| compound | symmetry | theory | reflectance dip wavelength [nm] | reflectance at the dip minimum [%] |
|---|---|---|---|---|
| Hf₂FeRu | P4/mmm | r2SCAN | 690 | 47 |
| ScNiRh2 | P4/mmm | r2SCAN | 530 | 53 |
| HfCuAu | I4mm | r2SCAN | 650 | 47 |
| YRuPd₂B | P4/mmm | r2SCAN | 650 | 51 |
| Sc₂TaRu₃ | Cmmm | r2SCAN | 480 | 49 |
| DyMgIn | P6̄2m | r2SCAN | 580 | 58 |
| LaPdSbH | P3m1 | r2SCAN | 660 | 28 |
| CaAg2Ga3 | C2/m | r2SCAN | 520 | 63 |